Computed values

crystal	symmetry	case	theory	remark	result
(OH + H)/Si0.5Ge0.5(100) (Si–OH and Ge–H on each dimer, alternate sides of the row)	-	Al atom (in C5H13AlO; bonded to 2 C and O, and to O of the surface) of reacted AlMe2(OiPr) (turned into C5H14AlO2 (with OH from the slab, on Si)), adsorbed at an areal density of 0.82/nm²	r²SCAN on r²SCAN+rVV10 geometries	one random arrangement of the alloy; other products may be lower	ground-state QTAIM charge of Al 2.37 e; Bader charge on core-ionised Al, counting the hole's positive charge 2.56 e; screening electrons gained by the adsorbate with the core hole (Bader count, which overstates charge transfer) 0.23
monoclinic hafnium dioxide	-	indium-lutetium pair (In_{Hf}–Lu_{Hf}), charge -1, spin 1/2, about C1 symmetry, nucleus: Lu with 7 O at 2.15 to 2.30 Å, part of the defect, 2.23 Å from the atom with the most spin	PBEsol on HSE06 geometries	this charge is never the stable one; the isotropic part lacks core polarization	¹⁷⁵Lu isotropic hyperfine parameter a -21.8 MHz; anisotropic ¹⁷⁵Lu hyperfine constant b (A∥ = a + 2b) 0.85 MHz
Ga vacancy near the pseudomorphic Al0.25Ga0.75N/GaN(0001) interface	-	interface 2: N-polar GaN(000-1) in contact with Al0.25Ga0.75N, site 3.5 Å into Al0.25Ga0.75N with 4 N neighbours	DFT-r2SCAN	one site in one model; one charge is only metastable; a broken-symmetry spin state; the same calculation in HSE06 missed its lab check	E(+1/0) − E_V, with E_V of GaN -0.05 eV
elementary step Si3H8* → SiH3SiHSiH3* + H* on CoSi(100) (Co/Si termination) precovered with 1.9 ethylcyclopentadienyl (EtCp) per nm²	-	in-plane cell area 1.56 nm²	optB88-vdW//rev-vdW-DF2	the same calculation in rev-vdW-DF2 missed its lab check on clean surfaces' barriers; the barrier may be too high, as the path starts above the reactants' lowest state	E_TS − E(separately adsorbed products) 0.89 eV; E_TS − E(gas-phase reactant) -2.08 eV
amorphous Si2N2O terminated with 1.7 NH2, 3.4 OH and 3.4 NH groups per nm²	-	etch step (*N)(*O)2SiF + HCl(g) → (*O)2SiClF···*NH (HCl adding across the Si-N back bond), at the Si that starts bonded to F at 1.59, O at 1.62, O at 1.62 and N at 1.70 Å, 1.18 nm² cell	r²SCAN+rVV10	a proton is already shared or passed in the adsorbed state; one patch of a glass that a learned potential made; one site of one small amorphous model; the surface is metastable, as it has a lower form	zero-point energy correction to the adsorption energy prior to reaction 0.13 eV
gaseous B(GeH3)Cl2	-	name: dichloro(germyl)borane	binary-encounter-Bethe (BEB) theory on G0W0 levels//ωB97X-D3(BJ)	not checked against measurements	electron energy E_max at peak ionization cross section 65 eV
α-cristobalite SiO2(101) surface with 4.9 single silanol groups per nm²	-	C atom (in C2H6Al; bonded to 3 H and C) of the adsorbed product of the step O-AlEt2* → O-AlHEt* + CH2=CH2 (earlier: AlEt3 monomer binds at O-H and loses Et as C2H6), adsorbed at an areal density of 0.61/nm²	PBEsol ΔSCF on r²SCAN+rVV10 geometries	not checked against measurements; the product may have lower forms	shift in carbon 1s binding energy from that of carbon bonded to 3 H and one C in the gas-phase AlEt3 monomer -0.71 eV
diffusion of the pair of substitutional O and a vacancy on N sites along the Σ13 (31-40) twin boundary in WC-type TaN	-	-	DFT-PBEsol	not checked against measurements	energy of the defect at the boundary minus that of the same defect in bulk TaN -3.76 eV
C substituting for Si at the metastable form of the coincidence interface of Si-terminated NiSi2(111) with O-terminated α-quartz SiO2(0001)	-	one solute atom per 0.88 nm², matched at 7:4 surface cells, rotated by 19.1°, SiO2 strained by 2.4% and 2.4%	DFT-r2SCAN	not checked against measurements; an idealized interface, with no sites tried inside the SiO2; the partner has distorted; the clean interface may be only metastable; a lower, rearranged form isn't counted; may depend strongly on the coverage; the conductor would break within itself first; the fracture surfaces are metastable; the bare oxygen-rich face may have a lower form	free-surface segregation energy from its most stable form, off the lattice sites beside an empty Si site, in bulk NiSi2 (negative if bound) (solute on the NiSi2 fracture surface) -2.83 eV
NH3 on Ir(111) with 2.5 Me-amd nm⁻² preadsorbed	-	1.61 nm² cell, Me-amd: N,N'-dimethylacetamidinate	RPBE//rev-vdW-DF2	the same calculation in rev-vdW-DF2 missed its lab check on clean surfaces	adsorption energy (negative values indicate binding) -0.20 eV
amorphous indium gallium zinc oxide with an atomic ratio of In:Ga:Zn = 2:1:1	-	O atom (bonded to 3 In and 1 Ga; 3.56 Å from the defect) at an O vacancy with one H 2.6 Å away (charge -1; as H on metal; the missing O was bonded to 2 In and 2 Zn; the metals nearest to the vacant site are Zn at 1.6 Å, In at 1.9 Å, In at 2.1 Å, Zn at 2.5 Å and Zn at 3.5 Å)	DFT-r2SCAN	such values missed their lab check; a learned potential made the glass; metals trap two of the electrons, and in HSE06 such forms are almost never as stable as charge +1	oxygen-17 quadrupolar coupling C_Q 3.18 MHz; EFG tensor asymmetry 0.17
Mo(111) with one Mo atom 0.7 Å below the surface replaced by S	-	S shifts off the site during geometry optimization	r²SCAN+rVV10 on rescaled rev-vdW-DF2 geometries	the same calculation in rev-vdW-DF2 missed its lab check on pure metals	E_f(S_Mo) referenced to H2S(g) − H2(g) and solid Mo -1.49 eV; segregation energy E_seg with respect to the same type of site at a depth of 5.2 Å (negative if this site is favoured) -3.18 eV
an O vacancy with added N near the interface of amorphous Al2O3 on β-Ga2O3(-201)	-	1.1 Å into the amorphous Al2O3 from interface 1	DFT-r2SCAN	one site in one model; the glass itself may hold the carrier; the same calculation in HSE06 missed its lab check	(+2/0) defect level above E_V of β-Ga2O3 0.92 eV
GaP (F-43m) with 6.25% of the Ga atoms replaced by C (1.5×10²¹ cm⁻³)	-	periodically doped with neutral impurities, r2SCAN cell parameters from before doping, excluding SOC	HSE06 on r²SCAN geometries	not checked against measurements; the conduction band edge is ill-defined	energy shift of the lowest minority-spin split CBM level relative to the undoped host -0.381 eV; spectral wt. (lowest CB-edge sublevel, minority spin) 27 %; energy of the second-lowest minority-spin CBM-derived level relative to the undoped CBM -0.008 eV; host CBM character of the second-lowest CBM-derived minority-spin level 55 %; minority-spin doping-induced shift of the third-lowest split conduction band edge level 0.336 eV; percentage spectral weight of the third-lowest split CBM level, minority-spin channel 8 %
amorphous indium gallium zinc oxide with an atomic ratio of In:Ga:Zn = 3:1:1	-	In atom (bonded to 6 O at 2.13 to 2.22 Å), pristine, quenched model 7	r²SCAN with semicore states	such values missed their lab check, which had only other elements; a learned potential made the glass	¹¹⁵In quadrupole coupling C_Q (eQV_zz/h) -66 MHz
Ta2C (tantalum hemicarbide)	P-3m1, No. 164	vacancy-assisted antimony migration, substituting for Ta, as a complex with a vacant Ta site	DFT-r2SCAN	this method missed its lab check	diffusion activation energy at constant vacancy concentration 3.03 eV